DFT results

[scalar-relativistic PBE0] an isolated pair of neutral Sc and Ba atoms, lowest electronic state found, relative to the separate atoms (remark: not checked against measurements): pair potential V(r) at r = 1.2 Å = 83.30 eV, pair potential V(r) at r = 1.3 Å = 57.47 eV, pair potential V(r) at r = 1.4 Å = 40.22 eV, pair potential V(r) at r = 1.5 Å = 27.95 eV, pair potential V(r) at r = 1.6 Å = 19.28 eV, pair potential V(r) at r = 1.8 Å = 8.951 eV
[scalar-relativistic Hartree-Fock] S–Cu pair (neutral atoms, isolated), state: lowest found, energy reference: free atoms (remark: not checked against measurements): pair potential V(r) at r = 0.5 Å = 892.9 eV, pair potential V(r) at r = 0.6 Å = 507.9 eV, pair potential V(r) at r = 0.7 Å = 279.6 eV, pair potential V(r) at r = 0.8 Å = 158.5 eV, pair potential V(r) at r = 0.9 Å = 94.31 eV, pair potential V(r) at r = 1 Å = 58.72 eV
[scalar-relativistic CCSD(T)] Sc–Cs pair (neutral atoms, isolated), state: lowest found, energy reference: free atoms (remark: not checked against measurements): pair potential V(r) at r = 1.5 Å = 33.08 eV, pair potential V(r) at r = 1.6 Å = 23.80 eV, pair potential V(r) at r = 1.8 Å = 12.23 eV, pair potential V(r) at r = 2 Å = 6.274 eV, pair potential V(r) at r = 2.2 Å = 3.229 eV, pair potential V(r) at r = 2.4 Å = 1.743 eV
[scalar-relativistic ωB97M-V] Br–Bi pair (neutral atoms, isolated), state: lowest found, energy reference: free atoms (remark: not checked against measurements; lacks spin-orbit coupling, which matters here): pair potential V(r) at r = 1.8 Å = 8.146 eV, pair potential V(r) at r = 2 Å = 1.581 eV, pair potential V(r) at r = 2.2 Å = -1.336 eV, pair potential V(r) at r = 2.4 Å = -2.435 eV
[scalar-relativistic r2SCAN] Ti–Ba pair (neutral atoms, isolated), state: lowest found, energy reference: free atoms (remark: not checked against measurements): pair potential V(r) at r = 0.7 Å = 634.4 eV, pair potential V(r) at r = 0.8 Å = 400.6 eV, pair potential V(r) at r = 0.9 Å = 263.9 eV
[scalar-relativistic MP2] Ru–Bi pair (neutral atoms, isolated), state: lowest found, energy reference: free atoms (remark: not checked against measurements; lacks spin-orbit coupling, which matters here; less sure, as one determinant describes the pair poorly): pair potential V(r) at r = 1.3 Å = 87.07 eV
[scalar-relativistic LDA] Be–Ge pair (neutral atoms, isolated), state: lowest found, energy reference: free atoms (remark: not checked against measurements): pair potential V(r) at r = 1.4 Å = 4.564 eV, pair potential V(r) at r = 1.5 Å = 2.139 eV, pair potential V(r) at r = 1.6 Å = 0.466 eV, pair potential V(r) at r = 1.8 Å = -1.366 eV, pair potential V(r) at r = 2 Å = -2.008 eV
[scalar-relativistic CCSD(T)] Al–P pair (neutral atoms, isolated), state: lowest found, energy reference: free atoms (remark: not checked against measurements): pair potential V(r) at r = 0.4 Å = 953.0 eV, pair potential V(r) at r = 0.45 Å = 737.4 eV, pair potential V(r) at r = 0.5 Å = 549.8 eV, pair potential V(r) at r = 0.6 Å = 308.5 eV, pair potential V(r) at r = 0.7 Å = 183.3 eV, pair potential V(r) at r = 0.8 Å = 115.3 eV
[scalar-relativistic LDA] Mo–Pb pair (neutral atoms, isolated), state: lowest found, energy reference: free atoms (remark: not checked against measurements): pair potential V(r) at r = 0.4 Å = 7827.9 eV, pair potential V(r) at r = 0.45 Å = 5467.8 eV, pair potential V(r) at r = 0.5 Å = 3920.6 eV, pair potential V(r) at r = 0.6 Å = 2165.5 eV, pair potential V(r) at r = 0.7 Å = 1262.1 eV, pair potential V(r) at r = 0.8 Å = 749.1 eV
[scalar-relativistic Hartree-Fock] Li–K pair (neutral atoms, isolated), state: lowest found, energy reference: free atoms (remark: not checked against measurements): pair potential V(r) at r = 0.6 Å = 119.7 eV, pair potential V(r) at r = 0.7 Å = 81.18 eV, pair potential V(r) at r = 0.8 Å = 57.18 eV, pair potential V(r) at r = 0.9 Å = 40.37 eV, pair potential V(r) at r = 1 Å = 28.25 eV, pair potential V(r) at r = 1.1 Å = 19.73 eV
[scalar-relativistic ωB97M-V] B–P pair (neutral atoms, isolated), state: lowest found, energy reference: free atoms (remark: not checked against measurements): pair potential V(r) at r = 0.7 Å = 81.97 eV, pair potential V(r) at r = 0.8 Å = 53.32 eV, pair potential V(r) at r = 0.9 Å = 34.53 eV, pair potential V(r) at r = 1 Å = 21.14 eV, pair potential V(r) at r = 1.1 Å = 11.65 eV, pair potential V(r) at r = 1.2 Å = 5.267 eV
[scalar-relativistic LDA] Al–Y pair (neutral atoms, isolated), state: lowest found, energy reference: free atoms (remark: not checked against measurements): pair potential V(r) at r = 0.5 Å = 1035.1 eV, pair potential V(r) at r = 0.6 Å = 579.2 eV, pair potential V(r) at r = 0.7 Å = 347.0 eV, pair potential V(r) at r = 0.8 Å = 224.1 eV, pair potential V(r) at r = 0.9 Å = 152.5 eV, pair potential V(r) at r = 1 Å = 104.5 eV
[scalar-relativistic Hartree-Fock] Ne–Co pair (neutral atoms, isolated), state: lowest found, energy reference: free atoms (remark: not checked against measurements): pair potential V(r) at r = 1 Å = 47.46 eV, pair potential V(r) at r = 1.1 Å = 30.46 eV, pair potential V(r) at r = 1.2 Å = 19.47 eV, pair potential V(r) at r = 1.3 Å = 12.34 eV, pair potential V(r) at r = 1.4 Å = 8.006 eV, pair potential V(r) at r = 1.5 Å = 5.357 eV
[scalar-relativistic LDA] an isolated pair of neutral Br and Kr atoms, lowest electronic state found, relative to the separate atoms (remark: not checked against measurements): pair potential V(r) at r = 1.3 Å = 51.41 eV, pair potential V(r) at r = 1.4 Å = 35.14 eV, pair potential V(r) at r = 1.5 Å = 24.41 eV, pair potential V(r) at r = 1.6 Å = 17.27 eV, pair potential V(r) at r = 1.8 Å = 8.235 eV, pair potential V(r) at r = 2 Å = 3.662 eV
[scalar-relativistic r2SCAN] Co–Xe pair (neutral atoms, isolated), state: lowest found, energy reference: free atoms (remark: not checked against measurements): pair potential V(r) at r = 0.3 Å = 8951.0 eV, pair potential V(r) at r = 0.35 Å = 6027.6 eV, pair potential V(r) at r = 0.4 Å = 4228.1 eV, pair potential V(r) at r = 0.45 Å = 3019.0 eV, pair potential V(r) at r = 0.5 Å = 2152.6 eV, pair potential V(r) at r = 0.6 Å = 1161.4 eV
[scalar-relativistic r2SCAN] K–Au pair (neutral atoms, isolated), state: lowest found, energy reference: free atoms (remark: not checked against measurements): pair potential V(r) at r = 1.3 Å = 42.15 eV, pair potential V(r) at r = 1.4 Å = 27.33 eV, pair potential V(r) at r = 1.5 Å = 17.55 eV, pair potential V(r) at r = 1.6 Å = 11.06 eV, pair potential V(r) at r = 1.8 Å = 3.786 eV, pair potential V(r) at r = 2 Å = 0.334 eV
[scalar-relativistic LDA] N–Zn pair (neutral atoms, isolated), state: lowest found, energy reference: free atoms (remark: not checked against measurements): pair potential V(r) at r = 0.4 Å = 836.8 eV, pair potential V(r) at r = 0.45 Å = 584.8 eV, pair potential V(r) at r = 0.5 Å = 415.1 eV, pair potential V(r) at r = 0.6 Å = 221.3 eV, pair potential V(r) at r = 0.7 Å = 126.2 eV, pair potential V(r) at r = 0.8 Å = 75.32 eV
[scalar-relativistic CCSD(T)] Co–Hg pair (neutral atoms, isolated), state: lowest found, energy reference: free atoms (remark: not checked against measurements): pair potential V(r) at r = 0.8 Å = 454.9 eV, pair potential V(r) at r = 1.2 Å = 75.41 eV, pair potential V(r) at r = 1.3 Å = 49.86 eV, pair potential V(r) at r = 1.4 Å = 33.14 eV, pair potential V(r) at r = 1.6 Å = 14.51 eV, pair potential V(r) at r = 1.8 Å = 6.185 eV
[scalar-relativistic MP2] Ar–Y pair (neutral atoms, isolated), state: lowest found, energy reference: free atoms (remark: not checked against measurements): pair potential V(r) at r = 2.4 Å = 1.082 eV, pair potential V(r) at r = 2.6 Å = 0.617 eV, pair potential V(r) at r = 2.8 Å = 0.385 eV, pair potential V(r) at r = 3 Å = 0.255 eV, pair potential V(r) at r = 3.25 Å = 0.156 eV, pair potential V(r) at r = 3.5 Å = 0.093 eV
[scalar-relativistic ωB97M-V] an isolated pair of neutral Mg and Si atoms, lowest electronic state found, relative to the separate atoms (remark: not checked against measurements): pair potential V(r) at r = 0.35 Å = 1111.2 eV, pair potential V(r) at r = 0.4 Å = 811.8 eV, pair potential V(r) at r = 0.45 Å = 619.9 eV, pair potential V(r) at r = 0.5 Å = 490.8 eV, pair potential V(r) at r = 0.6 Å = 288.4 eV, pair potential V(r) at r = 0.7 Å = 169.1 eV
[scalar-relativistic PBE0] Mg–Y pair (neutral atoms, isolated), state: lowest found, energy reference: free atoms (remark: not checked against measurements): pair potential V(r) at r = 0.2 Å = 8857.1 eV, pair potential V(r) at r = 0.25 Å = 5510.7 eV, pair potential V(r) at r = 0.3 Å = 3592.0 eV, pair potential V(r) at r = 0.35 Å = 2455.0 eV, pair potential V(r) at r = 0.4 Å = 1753.1 eV, pair potential V(r) at r = 0.45 Å = 1295.9 eV
[scalar-relativistic PBE0] Ta–Pt pair (neutral atoms, isolated), state: lowest found, energy reference: free atoms (remark: not checked against measurements; lacks spin-orbit coupling, which matters here): pair potential V(r) at r = 1.1 Å = 175.2 eV, pair potential V(r) at r = 1.2 Å = 106.5 eV, pair potential V(r) at r = 1.3 Å = 64.24 eV, pair potential V(r) at r = 1.4 Å = 37.82 eV, pair potential V(r) at r = 1.5 Å = 21.16 eV, pair potential V(r) at r = 1.6 Å = 10.71 eV
[scalar-relativistic LDA] Ti–Bi pair (neutral atoms, isolated), state: lowest found, energy reference: free atoms (remark: not checked against measurements; lacks spin-orbit coupling, which matters here): pair potential V(r) at r = 1.8 Å = 4.946 eV, pair potential V(r) at r = 2 Å = -0.356 eV, pair potential V(r) at r = 2.2 Å = -2.548 eV, pair potential V(r) at r = 2.4 Å = -3.171 eV
[scalar-relativistic CCSD(T)] an isolated pair of neutral Mg and K atoms, lowest electronic state found, relative to the separate atoms (remark: not checked against measurements): pair potential V(r) at r = 2.6 Å = 1.073 eV, pair potential V(r) at r = 2.8 Å = 0.625 eV, pair potential V(r) at r = 3 Å = 0.330 eV, pair potential V(r) at r = 3.25 Å = 0.113 eV, pair potential V(r) at r = 3.5 Å = 0.004 eV
[scalar-relativistic Hartree-Fock] F–K pair (neutral atoms, isolated), state: lowest found, energy reference: free atoms (remark: not checked against measurements): pair potential V(r) at r = 1.5 Å = 3.092 eV, pair potential V(r) at r = 1.6 Å = 0.791 eV, pair potential V(r) at r = 1.8 Å = -1.826 eV
[scalar-relativistic Hartree-Fock] Ru–Pt pair (neutral atoms, isolated), state: lowest found, energy reference: free atoms (remark: not checked against measurements): pair potential V(r) at r = 0.9 Å = 417.3 eV, pair potential V(r) at r = 1 Å = 252.0 eV
[scalar-relativistic r2SCAN] Ge–Ag pair (neutral atoms, isolated), state: lowest found, energy reference: free atoms (remark: not checked against measurements): pair potential V(r) at r = 1.3 Å = 39.90 eV, pair potential V(r) at r = 1.4 Å = 24.64 eV, pair potential V(r) at r = 1.5 Å = 15.02 eV, pair potential V(r) at r = 1.6 Å = 8.721 eV, pair potential V(r) at r = 1.8 Å = 2.062 eV, pair potential V(r) at r = 2 Å = -0.652 eV
[scalar-relativistic PBE0] O–Ca pair (neutral atoms, isolated), state: lowest found, energy reference: free atoms (remark: not checked against measurements): pair potential V(r) at r = 1.4 Å = -0.793 eV, pair potential V(r) at r = 1.5 Å = -2.651 eV
[scalar-relativistic r2SCAN] an isolated pair of neutral S and W atoms, lowest electronic state found, relative to the separate atoms (remark: not checked against measurements; lacks spin-orbit coupling, which matters here): pair potential V(r) at r = 0.9 Å = 199.4 eV, pair potential V(r) at r = 1 Å = 124.1 eV, pair potential V(r) at r = 1.1 Å = 78.95 eV, pair potential V(r) at r = 1.2 Å = 49.95 eV, pair potential V(r) at r = 1.3 Å = 30.11 eV, pair potential V(r) at r = 1.4 Å = 16.98 eV
[scalar-relativistic LDA] H–Kr pair (neutral atoms, isolated), state: lowest found, energy reference: free atoms (remark: not checked against measurements): pair potential V(r) at r = 0.05 Å = 6967.4 eV, pair potential V(r) at r = 0.07 Å = 4367.1 eV, pair potential V(r) at r = 0.1 Å = 2564.9 eV, pair potential V(r) at r = 0.125 Å = 1790.0 eV, pair potential V(r) at r = 0.15 Å = 1303.6 eV, pair potential V(r) at r = 0.2 Å = 749.5 eV
[scalar-relativistic ωB97M-V] Sr–Te pair (neutral atoms, isolated), state: lowest found, energy reference: free atoms (remark: not checked against measurements): pair potential V(r) at r = 0.7 Å = 997.8 eV, pair potential V(r) at r = 0.8 Å = 604.2 eV, pair potential V(r) at r = 0.9 Å = 380.9 eV, pair potential V(r) at r = 1 Å = 251.3 eV, pair potential V(r) at r = 1.1 Å = 171.3 eV, pair potential V(r) at r = 1.2 Å = 118.9 eV
[scalar-relativistic LDA] an isolated pair of neutral P and Zn atoms, lowest electronic state found, relative to the separate atoms (remark: not checked against measurements): pair potential V(r) at r = 1.8 Å = 0.258 eV, pair potential V(r) at r = 2 Å = -0.677 eV, pair potential V(r) at r = 2.2 Å = -0.743 eV